Formula & System & Theory & Remark & Interatomic distance between bonded O and Ti atoms [angstrom] & Surface–adsorbate O–Ti bond length [angstrom] \\
\hline
TiO2(001) (anatase, hydroxylated, terminal OH at 4.7 nm⁻²) & surface O atom (bonded to Ti, and to Ti of the adsorbate; 0.1 Å below the adsorbate-free surface's top heavy atom; one of 2 alike) beside the adsorbed product of the step O-H* + O-Ti(NEt2)3* → (O)2Ti(NEt2)2* + HNEt2 (earlier: Ti(NEt2)4 binds at O-H and loses NEt2 as HNEt2), 0.78 nm⁻² coverage & r2SCAN+rVV10 & the real surface's full reconstruction is left out; the product may have lower forms & 1.76 & 1.81 \\